cubic FeAl intermetallic (Pm$\bar{3}$m), in shear on (110) along [001], other stresses relaxed
functional: RPBE
remark: not checked against measurements; in r2SCAN an instability sets in before the peak
engineering shear strain γ$_m$ corresponding to the stress maximum: 24.5 %

[CuCl]3 + O$_2$ + NH$_3$ thermal ALD of Cu on an Cu(111) substrate, reactants dosed in the order listed, doses: 10 Pa for 2 s then 100 Pa for 10 s then 100 Pa for 10 s, with 5 s purges
functional: a mean-field microkinetic model on r²SCAN+rVV10//rev-vdW-DF2 (worse than guessing on published processes)
remark: this model missed its lab check; growth may be false or begin too cold, as the functionals may put it too far downhill; saturation is unsure, as dense layers rebuild the surface
lower limit of the ALD temperature window (scanned from 50 to 400 °C): 375 °C
ALD process window, max. temperature (50–400 °C scanned): 400 °C

NH-terminated TiN(111) (1 ML of NH on the sites of the next N layer), adsorbed product of the step N-H* + Zr(NMe2)4 → N-Zr(NMe2)3* + HNMe2, coverage 1.08 per nm²
functional: r²SCAN on r²SCAN+rVV10 geometries
remark: an idealized termination; the product may have lower forms
Φ_(surface+adsorbate): 3.41 eV

product complex of the gas-phase protolysis Ir(cod)Cp + N2H4 → Ir(NH2NH)(cod) + CpH, singlet; cod: 1,5-cyclooctadiene
functional: ωB97X-D3(BJ)
Ir–C distance (bond broken in the reaction): 2.14 Å
iridium-carbon bond order from Mayer analysis for the bond that the reaction breaks: 1.43
H–N distance (bond broken in the reaction): 4.22 Å
hydrogen-nitrogen bond order from Mayer analysis for the bond that the reaction breaks: 0.00
Ir–N separation for the bond created by the reaction: 2.05 Å
Mayer bond index of the Ir-N bond that the reaction creates: 1.29

shorted metal-ferroelectric-metal structure of Pca2_1 ZrO$_2$(001) with Ti-terminated TiN(111) as top and bottom electrodes, 8 cation planes thick, rock-salt TiN strained to fit the film, abrupt single-domain model, polarization counted from cubic fluorite, with 1/2 O added and 1/2 H added for each outermost cation at its top interface, polarized away from the top interface, planes counted from the interface that the polarization points away from
functional: r²SCAN+rVV10
remark: not checked against measurements
LDOS at E$_F$ (cation plane 1): 0.049 per eV per cation
LDOS at E$_F$ (cation plane 2): 0.0058 per eV per cation
LDOS at E$_F$ (cation plane 3): 0.00083 per eV per cation
LDOS at E$_F$ (cation plane 4): 0.0014 per eV per cation
LDOS at E$_F$ (cation plane 5): 0.0064 per eV per cation
LDOS at E$_F$ (cation plane 6): 0.065 per eV per cation

gaseous CrOCl3, name: trichlorooxochromium
functional: binary-encounter-Bethe (BEB) theory on Hartree-Fock orbitals with an ωB97M-V threshold
remark: not checked against measurements; its ionization threshold is unsure
electron-impact TICS at 12 eV: 0.0698 Å²

amorphous oxide of Ga and Zn in the atomic ratio 5:1, H atom (no metal; nearest O at 2.08 and 2.44 Å) with the most spin in its sphere at interstitial H (charge 0; as unbonded H; nearest metals Zn at 2.4 Å, Ga at 2.6 Å, Ga at 2.7 Å, Ga at 2.7 Å and Ga at 2.8 Å)
functional: HSE06 on r²SCAN geometries
remark: a learned potential made the glass; this form is never the stable one in HSE06
A$_{iso}$(¹H): 1264 MHz
principal value of A(¹H) with the smallest magnitude: 1259 MHz
second-strongest principal hyperfine coupling to the hydrogen-1 nucleus: 1265 MHz
largest-magnitude principal value of the ¹H hyperfine tensor: 1267 MHz

α-AlF$_3$(01$\bar{1}$2), 5c site, ligand transfer F* + GeCl4 → Cl* + GeFCl3, which hands Cl to a top Al atom (originally bonded to 5 F), 1.92 nm² cell
functional: r²SCAN+rVV10
remark: not checked against measurements
energy of the most stable bound configuration located relative to reactants at infinite separation: -1.05 eV

beta-Ga$_2$O$_3$, Mo substituting for Ga, charge +1, spin 1, on the Ga site with 6 O at a mean 2.00 Å, about C1 symmetry, nucleus: Ga with 6 O at 1.92 to 2.08 Å, 3.09 Å from the atom with the most spin
functional: hybrid DFT (HSE06)
nuclear quadrupole coupling constant (NQCC) of gallium-69: 12.7 MHz
EFG asymmetry (V$_{xx}$ − V$_{yy}$)/V$_{zz}$: 0.23
N↑ − N↓ in the atom's Voronoi cell: 0.011 electrons
N$_s$↑ − N$_s$↓ in the atom's PAW sphere: 0.008 electrons
PAW-sphere p spin population of the atom: 0.004 electrons
d-projected spin magnetization within the atom's PAW sphere: 0.001 electrons

Zr(NMe2)4 adsorbed on Si(111), with one CH3 on each top Si atom, coverage 0.87 per nm², intact
functional: r²SCAN+rVV10
E$_{def}$,surf: 0.01 eV
adsorbate strain energy (distortion/interaction analysis): 0.14 eV
E$_{int}$ between the deformed adsorbate and surface: -0.71 eV
nonlocal dispersion component of E$_{ads}$: -0.54 eV

unsupported (010) nanosheet comprising 6 cationic layers of orthorhombic Pca21-Hf$_{0.5}$Zr$_{0.5}$O$_2$, polar axis c, Hf and Zr in alternate planes, 2×1 cell, bare, doped with 1 Si for Hf per 53 Å² cell, dopants in the second cation layer
functional: r²SCAN+rVV10
remark: this method missed its lab check
E$_{seg}$ (vs. middle of the slab, negative = favorable): -0.904 eV per Si

Rh(111) (clean surface), ordered monolayer of the amine C18H39N (R-NH2 → RNH2*, R = octadecyl), 4.6 molecules per nm², 2 per cell
functional: rev-vdW-DF2
remark: this kind of calculation missed its lab check; such changes were mostly too negative
coating-induced work function change: -3.14 eV

corundum (Al$_2$O$_3$), pair made of Ca substituting for Al and Cl substituting for O, charge +1, spin 1/2, about C1 symmetry, nucleus: Al with 6 O at 1.85 to 1.97 Å, 1.87 Å from the atom with the most spin
functional: hybrid DFT (HSE06)
N↑ − N↓ in the atom's Voronoi cell: -0.005 electrons
N$_s$↑ − N$_s$↓ in the atom's PAW sphere: -0.001 electrons
PAW-sphere p spin population of the atom: -0.003 electrons
d-projected spin magnetization within the atom's PAW sphere: -0.001 electrons

amorphous oxide of In and Ga in the atomic ratio 1:5, O atom (bonded to 3 Ga; 2.81 Å from the defect) at an O vacancy holding one H (charge -1; as H on metal; the missing O was bonded to 4 Ga; nearest metals Ga at 1.4 Å, Ga at 1.8 Å, Ga at 2.3 Å, Ga at 2.5 Å and Ga at 3.3 Å)
functional: DFT (r2SCAN)
remark: such values missed their lab check; a learned potential made the glass; it may ionize in a larger cell; metals trap two of the electrons, and in HSE06 such forms are almost never as stable as charge +1; the sign means little, as η is near 1
¹⁷O NMR quadrupolar coupling parameter C_Q: 4.41 MHz
electric-field-gradient (EFG) asymmetry η: 0.97

(101)-oriented alpha-cristobalite SiO$_2$ with 4.9 Q3 Si-OH surface sites per nm², band of the O-H stretch of hydrogen-bonded OH bonded to Si (one mode per cell) at the reacting site before the step Hf-O-H* + SiMe3(NMe2) → Hf-O-SiMe3* + HNMe2 (earlier: HfCl4 binds at O-H and loses Cl as HCl, then H2O replaces the grafted group's Cl with OH, releasing HCl (three times)), 1.6 nm² cell
functional: DFT (PBEsol)
remark: such values missed their lab check in r2SCAN+rVV10
harmonic normal-mode frequency: 3054 cm-1

amorphous oxide of In and Zn in the atomic ratio 2:1, In atom (bonded to 5 O at 2.07 to 2.34 Å), defect-free, quenched sample 6
functional: HSE06 on r²SCAN geometries
remark: such values missed their lab check, which had only other elements; a learned potential made the glass
QCC C_Q for In-115: 175 MHz

cubic AlAs (aluminum arsenide) (F$\bar{4}$3m), S_As substitutional defect at a 90° Shockley partial with As core, Burgers vector 1/6⟨112⟩, line along ⟨110⟩, glide plane (111), core structure: glide set, with the double-period reconstruction, one defect per 16.1 Å of line
functional: DFT (r2SCAN)
remark: not checked against measurements; includes the potential of a charged line, which depends on the cell
(-1/-3) transition level above the bulk valence band maximum for the defect at the dislocation core: 0.90 eV

magnesium-doped Hf$_{0.25}$Zr$_{0.75}$O$_2$ in the polar Pca2_1 phase, Mg on 6.25% of cation sites with compensating V_O on 3.12% of O sites, stress-free, one quasi-random Zr23Hf7Mg2O62 cell, uniform polarization reversal with oxygen crossing the cation planes, through Pbcm
functional: DFT-LDA
remark: not checked against measurements
ferroelectric switching barrier: 145.8 meV per formula unit
energy difference between the reversed and initial states at fixed dopant positions: 16.0 meV per formula unit
P$_s$ = ΔP/2 along the c axis: 69.6 μC cm⁻²

wurtzite Zn$_{0.67}$Mg$_{0.33}$O with 8.33% Ca on the cation sublattice, stress-free, one quasi-random Zn28Mg16Ca4O48 cell, uniform polarization reversal through the layered hexagonal structure
functional: r²SCAN+rVV10
anion switching displacement relative to the cations (mean): 1.158 Å
effective charge per anion over the polarization reversal path: -2.01 e

InGaZnO4 (P2/m), vacancy of O next to a vacancy of O, Ga and Zn ordered in rows, charge +1, spin 1/2, on the O site with 3 In and 1 Zn at a mean 2.12 Å and the O site with 3 In and 1 Zn at a mean 2.12 Å, about C2h symmetry, nucleus: Zn with 4 O at 1.93 to 2.17 Å, 3.75 Å from the atom with the most spin, mean of 2 alike
functional: hybrid DFT (HSE06)
remark: this charge is never the stable one; the isotropic part lacks core polarization
isotropic hyperfine coupling constant of ⁶⁷Zn: 17.1 MHz
⁶⁷Zn dipolar hyperfine coupling T (A∥ = a$_{iso}$ + 2T): 2.08 MHz

monoclinic ZrO$_2$, Ni substituting for Zr, charge +2, spin 1, about C1 symmetry, nucleus: O with 1 Ni at 1.92 Å and 2 Zr at 2.38 to 2.55 Å, with the most spin
functional: r²SCAN on HSE06 geometries
remark: a lower, rearranged state exists
¹⁷O quadrupolar coupling constant C$_Q$: -11.1 MHz
N↑ − N↓ in the atom's Voronoi cell: 0.897 electrons

interfacial Ag in the Mo(110)/N-TaN(0001) coincidence interface (N-terminated TaN, WC structure type), one solute atom per 1.05 nm², matched at 15:14 surface cells, rotated by 0.4°, TaN strained by 1.4% and -0.7%
functional: DFT (r2SCAN)
remark: not checked against measurements; an idealized interface, with no sites tried inside the TaN
solute segregation energy to the lowest-energy site from a substitutional site in bulk Mo (negative if bound): -0.51 eV

orthorhombic Si$_2$CN$_4$ (Aea2), W substituting for C, with the pure elements as reservoirs
functional: rev-vdW-DF2 with HSE06 band edges
remark: not converged with the cell's size; not checked against measurements
E$_{form}$ (E$_F$ at midgap): 2.87 eV
most stable charge state with the Fermi level at midgap: 0.00 e

surface reaction AlH$_3$I* + ZrI$_3$* → ZrHI$_3$* + AlH$_2$I* on an Al-terminated (110) slab of D0_23 ZrAl$_3$
functional: RPBE//rev-vdW-DF2
remark: this method puts whole depositions too far uphill
reaction energy with each species adsorbed separately: -0.64 eV